self-consistent phonons (a learned potential corrected by r2SCAN, on DFT's structure as the potential relaxed it when warm) predicts that Ti3Cu2 in I4/mmm (temperature: 300) has a lowest static frequency in the superlattice at 300 K by SCPH in a potential corrected to r2SCAN of 40 cm⁻¹, a static frequency of the softest mode that doubles the cell at 300 K by SCPH in a potential corrected to r2SCAN of 52 cm⁻¹, a static frequency of the lowest optical mode at Γ at 300 K by SCPH in a potential corrected to r2SCAN of 144 cm⁻¹, an anharmonicity σ, with zero-point motion, at 300 K by SCPH in a potential corrected to r2SCAN of 0.23, a volume at 300 K by SCPH in a potential corrected to r2SCAN of 14.88 Å³ per atom and a vibrational free energy at 300 K by SCPH in a potential corrected to r2SCAN of -14.8 meV per atom.

Boltzmann equation in r2SCAN gives trigonal Nd2O2S in P-3m1, No. 164 a share of the lattice thermal conductivity that is tunnelling between modes at 300 K by the Boltzmann equation in r2SCAN of 0.63 %, a ratio of the best direction's lattice thermal conductivity to the worst's at 300 K by the Boltzmann equation in r2SCAN of 1.43, a lattice thermal conductivity in its worst direction at 300 K by the Boltzmann equation in r2SCAN of 10.92 W/(m K), a mean width of the phonons, as a share of their frequency, at 300 K by the Boltzmann equation in r2SCAN of 1.22 % and a mean lattice thermal conductivity in r2SCAN at 300 K of 14.05 W/(m K).

Boltzmann equation in r2SCAN+rVV10 gives monoclinic MgCd2Te3 in Cc, No. 9 a ratio of the best direction's lattice thermal conductivity to the worst's at 300 K by the Boltzmann equation in r2SCAN of 1.17, a lattice thermal conductivity in its worst direction at 300 K by the Boltzmann equation in r2SCAN of 3.27 W/(m K), a mean width of the phonons, as a share of their frequency, at 300 K by the Boltzmann equation in r2SCAN of 1.74 % and a mean lattice thermal conductivity in r2SCAN with dispersion forces at 300 K of 3.48 W/(m K).

isotropic Eliashberg theory in r2SCAN predicts that tetragonal Ti4TaN5 in I4/m, No. 87 has a superconducting temperature by isotropic Eliashberg theory of 15.3 K.

r2SCAN+D4 predicts that rhombohedral Zr5Ge2Te4 in R-3m, No. 166 has a bulk modulus of 55 GPa.

r2SCAN+rVV10 predicts that the (112) facet of orthorhombic K2S3 in Cmc21, No. 36 has a surface energy of 0.35 J/m2.

r2SCAN gives tetragonal Au3Be4 in I4/mmm, No. 139 an energy of formation of -0.09 eV/atom.

anisotropic Eliashberg theory in r2SCAN predicts that monoclinic Ba2MgIn3 in Cm, No. 8 has a superconducting temperature by anisotropic Eliashberg theory in r2SCAN, with any correction for spin-orbit coupling of 0.1 K.

Boltzmann equation in PET-MAD, on a structure that the potential relaxed and DFT didn't gives MgSe in P63mc (temperature: 300) a share of the lattice thermal conductivity that is tunnelling between modes at 300 K by the Boltzmann equation in a learned potential of 0.19 %, a share of the heat-carrying phonons' scattering that is by four-phonon collisions at 300 K by the Boltzmann equation in a learned potential of 20.3 %, a free path beyond which half of the heat is carried at 300 K by the Boltzmann equation in a learned potential of 76.5 nm, a lattice thermal conductivity along a at 300 K by the Boltzmann equation in a learned potential of 21.78 W/(m K), a lattice thermal conductivity along b at 300 K by the Boltzmann equation in a learned potential of 21.78 W/(m K) and a lattice thermal conductivity along c at 300 K by the Boltzmann equation in a learned potential of 23.95 W/(m K).

DFT (r2SCAN) gives triclinic CuV2O6 in P-1, No. 2 (start: r²SCAN) a band gap of the r2SCAN run from which G0W0 starts of 1.44 eV.

HSE06 predicts that K2Bi8Se13 in C2/m has a theoretical band gap of 1.30 eV. Experiment gives K2Bi8Se13 (β, P21/m) a band gap of 0.59 eV (298 K).

r2SCAN predicts that the (0001) facet of hexagonal ThAl3 in P63/mmc, No. 194 has a work function of 3.84 eV.

r2SCAN gives Ba6SnNb4O18 in R-3m a lattice thermal conductivity along a at 300 K by the Boltzmann equation in r2SCAN of 3.35 W/(m K), a lattice thermal conductivity along b at 300 K by the Boltzmann equation in r2SCAN of 3.35 W/(m K), a lattice thermal conductivity along c at 300 K by the Boltzmann equation in r2SCAN of 2.15 W/(m K), a free path beyond which half of the heat is carried at 300 K by the Boltzmann equation in r2SCAN of 25.1 nm, a mean lattice thermal conductivity with one isotope of each element at 300 K by the Boltzmann equation in r2SCAN of 2.96 W/(m K) and a share of the heat-carrying phonons' scattering that is by four-phonon collisions at 300 K by the Boltzmann equation in r2SCAN of 11.0 %.

Boltzmann equation in r2SCAN+rVV10 predicts that rhombohedral Bi3AsTe6 in R3m, No. 160 has a mean width of the phonons, as a share of their frequency, at 300 K by the Boltzmann equation in r2SCAN of 23.19 %.

r2SCAN gives the (010) surface of KAuSn in Pnma a work function of 2.94 eV.

HSE06+D3 gives Al2PbTe in I-42d a theoretical band gap of 1.29 eV.

an optimally tuned hybrid (PBE-based) predicts that tetragonal BaLa2PdO5 in P4/mbm, No. 127 has a tuned share of exact exchange at short range of 22.5 % and a spread of the Wannier function that it's tuned on of 1.58 Å².

r2SCAN gives triclinic Ba2Ru7O18 in P-1, No. 2 a net moment of 0.00 μB/atom.

r2SCAN predicts that rhombohedral Sr2Au6Si3 in R-3c, No. 167 (treated as non-magnetic) has a volume of 19.7 Å³/atom.

r2SCAN gives tetragonal La4Al3O10 in I4/mmm, No. 139 a shear modulus of 113 GPa and a Young's modulus of 284 GPa.

r2SCAN0 gives tetragonal Ba2HfO4 in I4/mmm, No. 139 a volume of 16.5 Å³/atom.

r2SCAN+rVV10 gives the (11-1) surface of ZnTiNb2O8 in P2 a surface energy of 1.27 J/m2.

r2SCAN+rVV10 predicts that monoclinic NdBi3S6 in P21/m, No. 11 has a density of 6.25 g/cm³ and an energy above competing phases of 2 meV/atom.

r2SCAN gives the (114) surface of Ga2AsP in P-4m2 a surface energy of 0.79 J/m2.